| crystal | space group | case | method | remark | result |
|---|---|---|---|---|---|
| fluorinated monoclinic HfO<sub>2</sub>(-111) surface at a F coverage of 18.3 nm⁻² | - | reaction Hf* + NH3(g) → Hf(NH3)* at a top Hf atom (originally bonded to already come out onto the surface, 6.3 Å from its site, and has 6 F), rebuilt surface geometry, in-plane cell area 1.31 nm² | RPBE//r2SCAN+rVV10 | not checked against measurements; the surface has many rebuilt forms, and lower ones may exist; the surface is metastable, as it has a lower form | energy of reaction for ligand uptake -0.04 eV |
| reaction Mo(CH2CHCH2)Cp(CO)2* + O* → Mo(CH2CHCH2)(CO)2* + cyclo[CH(O)CHCHCHCH]* on Mo(321) | - | - | r2SCAN+rVV10//rev-vdW-DF2 | the same calculation in rev-vdW-DF2 missed its lab check; the barrier may be far too high, as the path may not begin at the reactant's lowest pose; only an estimate, as no saddle converged | reaction barrier referenced to the separately adsorbed reactants 4.22 eV |
| a-Al<sub>2</sub>O<sub>3</sub> slab with 7.2 surface OH per nm² | - | reaction O-H* + Ru(tmm)(CO)3 → O-Ru(CO)3(tmm·H)* (Ru(tmm)(CO)3 = tricarbonyl(trimethylenemethane)ruthenium) at a full inhibitor layer of bis(dimethylamino)dimethylsilane (bound by SiMe2(NMe2)2 + H* → SiC4H12N* + C2H7N; 1.8 per nm²), slab cell with a surface area of 1.11 nm² | r2SCAN+rVV10 | an unconfirmed saddle; one patch of a glass that a learned potential made; the slab has a lower form | Bader partial charge on the reacting O atom in the transition-state structure -1.37 e; Bader partial charge on the reacting H atom in the transition-state structure 0.42 e; Bader partial charge on the reacting Ru atom in the transition-state structure 1.09 e; Bader partial charge on the reacting C atom in the transition-state structure -0.18 e |
| amorphous InGaZnO_x (In/Ga/Zn molar ratio 4/2/3) | - | O atom (of a hydroxyl; neighbours Zn at 1.97 Å (which has 4 O), In at 2.11 Å (5 O); H at 0.967 Å; 0.97 Å from the defect) at interstitial H (charge +1; as a hydroxyl; nearest metals Zn at 2.5 Å, In at 2.6 Å, Ga at 2.6 Å, In at 3.3 Å and Ga at 3.4 Å) | LAK ΔSCF on r2SCAN geometries | a learned potential made the glass; includes a lasting rearrangement of the glass; without the cell's charged background, about 0.2 eV higher per unit of positive charge | O 1s core-level binding energy shift relative to the O average in the defect-free film 1.42 eV |
| second transition state in the aqueous cleavage of the Si-N bond of SiF3-N(SiH3)2 (a cluster model of silicon nitride) by water (helped by NH4⁺) | - | 3 further explicit waters, etchant at 1 mol/L, associative path; at this point: H transfer | ωB97M-V/SMD//B3LYP-D4 | - | WBI(Si–N_leaving) 0.74; charge of the central Si in Knizia's intrinsic atomic orbital scheme 1.97 e; charge of the departing N atom in the intrinsic atomic orbital basis -1.33 e |
| amorphous InGaZnO_x (In/Ga/Zn molar ratio 5/1/6) | - | In atom (neighbours O at 2.04, 2.08, 2.12, 2.20 and 2.24 Å; nearest metal In at 3.02 Å; 3.03 Å from the defect) at interstitial H (charge 0; as H on metal; nearest metals Zn at 1.7 Å, Zn at 1.7 Å, In at 3.0 Å, Ga at 3.3 Å and Zn at 3.7 Å) | LAK on r2SCAN geometries | a learned potential made the glass; the structure isn't a minimum in HSE06; this form is never the stable one in HSE06 | N<sub>s</sub>↑ − N<sub>s</sub>↓ in the atom's PAW sphere -0.002 electrons; p-projected spin density integrated over the atomic PAW sphere -0.002 electrons; d spin density integrated over the atom's PAW sphere 0.000 electrons |
| reaction Ru(C2H5)Cp(CO)2* → Ru(C2H5)Cp(CO)* + CO* on Ru(0001) precovered with 7.5 H per nm² | - | lateral cell area: 1.59 nm² | harmonic transition-state theory on r2SCAN+rVV10//rev-vdW-DF2 | the same calculation in rev-vdW-DF2 missed its lab check on clean surfaces' barriers; may be too fast, as any rise to the separated fragments isn't counted | log₁₀ of the forward rate constant k<sub>f</sub> (s⁻¹) at 200 °C 12.5; log₁₀ of the forward rate constant k<sub>f</sub> (s⁻¹) at 300 °C 12.7; log₁₀ of the forward rate constant k<sub>f</sub> (s⁻¹) at 400 °C 12.8; log10 of the reactive uptake coefficient at 300 °C, excluding site blocking by the layer 0.0 |
| amorphous Ga-Zn oxide (Ga:Zn = 2:1) | - | O atom (bonded to 1 Ga and 2 Zn at 1.80 to 1.93 Å) (the 3rd highest in coupling of 3 such), defect-free, quenched sample 2 | LAK on r2SCAN geometries | such values missed their lab check; a learned potential made the glass | ¹⁷O NMR quadrupolar coupling parameter C_Q 4.74 MHz |
| W (tungsten) | #229 | under [111] uniaxial tensile stress | r2SCAN | - | transverse strain ε<sub>⊥</sub> orthogonal to [1-10] and the load under an applied tensile strain of 15% -3.9 %; transverse strain ε<sub>⊥</sub> orthogonal to [1-10] and the load under an applied tensile strain of 17.5% -4.4 %; transverse strain ε<sub>⊥</sub> orthogonal to [1-10] and the load under an applied tensile strain of 20% -4.9 %; transverse strain ε<sub>⊥</sub> orthogonal to [1-10] and the load under an applied tensile strain of 22.5% -5.3 %; transverse strain ε<sub>⊥</sub> orthogonal to [1-10] and the load under an applied tensile strain of 25% -5.8 %; transverse strain ε<sub>⊥</sub> orthogonal to [1-10] and the load under an applied tensile strain of 27.5% -6.4 % |
| the reaction (CH3)2NNH2* → N(CH3)2* + NH2* on Mo/N-terminated β-Mo2N(001) | - | - | RPBE//rev-vdW-DF2 | not checked against measurements | reaction energy at infinite separation of the adsorbed species -1.76 eV |
| [Ti(C<sub>2</sub>O<sub>4</sub>)(OH)(H<sub>2</sub>O)<sub>3</sub>]+ in water | - | distorted octahedral, singlet, ligand bound by 2 carboxyl O; ligand, in any protonation state: oxalate | B3LYP-D4/C-PCM with no outer waters | - | largest harmonic vibrational wave number ν̃ 3802 cm⁻¹ |
| β-LiSn | #141 | cell and coordinates from the r²SCAN meta-GGA | HSE06 + Boltzmann transport with a constant relaxation time | the same calculation in r2SCAN missed its lab check on Hall coefficients for a constant mean free path | low-field Hall coefficient R<sub>0</sub> for H ∥ a at T = 295 K 8.75 ×10⁻¹⁰ m³/C; low-field ordinary Hall coefficient R<sub>H</sub> at 295 K for B ∥ c 3.13 ×10⁻¹⁰ m³/C; orientationally averaged weak-field ordinary Hall coefficient at 295 K 6.88 ×10⁻¹⁰ m³/C |